{"compound": "In3N2P", "space_group": "I-4m2", "method": "HSE06", "formation energy [eV/atom]": 0.08}
{"compound": "YTi2Ru3", "space_group": "P4/mmm", "method": "mBEEF", "formation energy [eV/atom]": -0.65}
{"compound": "Ba2NiAuAs2", "space_group": "P-6m2", "method": "r2SCAN", "formation energy [eV/atom]": -0.92}
{"compound": "ScCo2In", "space_group": "Fm-3m", "method": "HSE06", "formation energy [eV/atom]": -0.09}
{"compound": "Al4SbAs3", "space_group": "P21", "method": "PBEsol", "formation energy [eV/atom]": -0.23}
{"compound": "wolframite-type MgMoO4", "space_group": "P2/c", "expt.": "MgMoO4 (C2/m): formation enthalpy -329.9 kcal/mol (298 K)", "method": "HSE06", "remark": "doubtful: it includes the strain energy of another functional's geometry", "formation energy [eV/atom]": -2.27}
{"compound": "CaMg2P2", "space_group": "P-3m1", "method": "PET-OMat-S (machine-learned potential)", "formation energy [eV/atom]": -0.97}
{"compound": "La3YSb2Se2", "space_group": "Pm", "method": "PBEsol", "formation energy [eV/atom]": -1.61}
{"compound": "MgTi2Mo", "space_group": "P4/mmm", "method": "LDA", "formation energy [eV/atom]": -0.03}
{"compound": "TlAuI2", "space_group": "C2/m", "method": "TPSS", "formation energy [eV/atom]": -0.35}
{"compound": "Ag4AuSn", "space_group": "C2", "method": "MACE-MPA-0 (machine-learned potential)", "formation energy [eV/atom]": -0.04}
{"compound": "YVB4", "space_group": "P6/mmm", "method": "LAK", "formation energy [eV/atom]": -0.67}
{"compound": "Ti3C2", "space_group": "P-3m1", "method": "rev-vdW-DF2", "formation energy [eV/atom]": -0.84}
{"compound": "Ca4MnFeN4", "space_group": "Cm", "method": "SOGGA", "remark": "not the ground state", "formation energy [eV/atom]": -0.81}
{"compound": "TePBr", "space_group": "P3m1", "method": "r²SCAN+D4", "formation energy [eV/atom]": -0.14}
{"compound": "Sb2Ga2Al3As7", "space_group": "R3m", "method": "PET-MAD-S 1.6 (machine-learned potential)", "formation energy [eV/atom]": -0.23}